We ran LDA on CaPbMo2O8 in I-4 and found that its enthalpy of formation is -2.46 eV per atom.

When ordered Na₀.₅K₀.₅Se₀.₅S₀.₅ in No. 156 is calculated with r2SCAN, the enthalpy of formation is -0.96 eV per atom.

We ran r2SCAN+rVV10 on HfZr3N2 in Amm2 and found that its enthalpy of formation is -1.43 eV per atom.

When Sc₃ZrO in No. 221 is calculated with HSE06 (remark: doubtful: it includes the strain energy of another functional's geometry), the enthalpy of formation is -1.10 eV per atom.

We ran rVV10 on SnS₂ in No. 227 and found that its enthalpy of formation is -0.49 eV per atom. Experimentally, SnS2 (P-3m1) has a formation enthalpy of -153.6 kJ/mol (298 K).

We ran RPA@r2SCAN on Be₅Hf in No. 191 and found that its enthalpy of formation is -0.22 eV per atom.

We ran PET-MAD-S 1.6 (machine-learned potential) on BaAuGaGe₂ in No. 119 and found that its enthalpy of formation is -0.50 eV per atom.

When ordered Cd₀.₂₅Zn₀.₇₅Se₀.₇₅Te₀.₂₅ in No. 8 is calculated with optB86b-vdW (remark: doubtful: it includes the strain energy of another functional's geometry), the enthalpy of formation is -0.53 eV per atom.

When ordered Sn₀.₄Ge₀.₂Si₀.₄ in No. 166 is calculated with optB86b-vdW (remark: doubtful: it includes the strain energy of another functional's geometry), the enthalpy of formation is 0.16 eV per atom.

We ran PBEsol on RhPt₂ in No. 164 and found that its enthalpy of formation is 0.00 eV per atom.

We ran LDA on CsZnSbBrCl₅ in No. 1 (remark: doubtful: it includes the strain energy of another functional's geometry) and found that its enthalpy of formation is -1.35 eV per atom.

We ran PET-OMAD-S+D3(BJ) (machine-learned potential) on Sn₂TiS₂Se₄ in No. 156 and found that its enthalpy of formation is -0.67 eV per atom.

We ran r2SCAN+D3(BJ)+SOC on ordered Ba₀.₅Sr₀.₅In₀.₇₅Ga₀.₂₅Al in No. 107 (remark: doubtful: it includes the strain energy of another functional's geometry) and found that its enthalpy of formation is -0.42 eV per atom.

We ran HSE06 on MgScIrPt in No. 216 (remark: doubtful: it includes the strain energy of another functional's geometry) and found that its enthalpy of formation is -1.05 eV per atom.

When Ba₃Pd₃Zn₃Ga₂Si in No. 8 is calculated with r2SCAN+SOC (remark: doubtful: it includes the strain energy of another functional's geometry), the enthalpy of formation is -0.53 eV per atom.

When SrV2PdSe8 in P-3 is calculated with r2SCAN+D3(BJ), the enthalpy of formation is -0.69 eV per atom.